Computed values

## one adsorbed Mo atom at a step along the close-packed direction of Mo(110) with an alternating Mo–Ti edge
transition-state theory on r²SCAN+rVV10 with PBEsol's prefactor results
remark: this method missed its lab check on barriers; the adatom is metastable, as it's lower once it enters or rearranges the surface; the program warned about an electronic state; the slab's magnetism may be an artefact; the added element's arrangement is assumed
rate per path of descending the step by a hop (25 °C): 1.1e-26 s⁻¹
rate per path of descending the step by a hop (100 °C): 5.9e-19 s⁻¹
rate per path of descending the step by a hop (250 °C): 3.8e-10 s⁻¹
rate per path of descending the step by a hop (400 °C): 2.9e-05 s⁻¹

## a single Ir adatom at an A step (with a square microfacet), with Si in every second site of its edge, of Ir(111)
transition-state theory on r²SCAN+rVV10 results
remark: this method missed its lab check on barriers; the added element's arrangement is assumed; the prefactor is assumed, and may be tenfold off
rate per path of descending the step by a hop (25 °C): 1.4e+09 s⁻¹
rate per path of descending the step by a hop (100 °C): 6.5e+09 s⁻¹
rate per path of descending the step by a hop (250 °C): 3.8e+10 s⁻¹
rate per path of descending the step by a hop (400 °C): 1e+11 s⁻¹